DFT results

Q: What does DFT (PBEsol) give for the band of the Hf-O stretch of OH bonded to Hf (mixed with the bend of OH bonded to Hf; the 2nd highest in wavenumber of 3 such; one mode per cell) at the reacting site before the step Hf-O-H* + HfCl4 → Hf-O-HfCl3* + HCl (earlier: HfCl4 binds at O-H and loses Cl as HCl, then H2O replaces the grafted group's Cl with OH, releasing HCl (three times)) on α-cristobalite SiO₂(101) surface with 4.9 single silanol groups per nm² (cell covering 1.6 square nanometres)?
A: The mean internuclear distance r of the bonds taking part in the stretch is 1.989 angstrom.

Q: What does DFT (PBEsol) give for the band of the symmetric Si-C stretch of CH3 bonded to Si (one mode per cell) at the reacting site after the step Si-H* + SiMe3(NMe2) → Si-SiMe3* + HNMe2 on Si(100)-(2×1), with one H on each dimer atom (1.2 nm² cell) (remark: the product may have lower forms)?
A: The mean internuclear distance r of the bonds taking part in the stretch is 1.877 angstrom.